First-principles data

With r²SCAN, we obtain for an interstitial H atom (H_{i}) in IGZO (InGaZnO4) [P2/m] (Ga and Zn ordered in rows, charge +1, atom: Zn with 5 O at 1.93 to 2.26 Å, 2.2 Å from the defect) a Zn Bader charge q (ground state) of 1.33 e and a Δq_Bader(Zn) relative to the pristine bulk of 0.00 e.
Calculations on a surface Zn atom (bonded to 3 O, and to N of the adsorbate; 1.1 Å below the adsorbate-free surface's top heavy atom) beside the adsorbed product of the step O-H* + Zr(NMe2)4 → O-Zr(NMe2)3* + HNMe2 on hydroxyl-covered wurtzite-type ZnO(0001) bearing 5.6 bridge-bonded OH groups per square nanometer (surface concentration Γ = 0.92 nm⁻²) with r2SCAN on r2SCAN+rVV10 geometries (remark: the slab has an unscreened polarization field; the product may have lower forms) yield a ground-state QTAIM charge of Zn of 1.24 e and an atoms-in-molecules (AIM) charge on Zn with the core vacancy present and its charge counted of 1.81 e.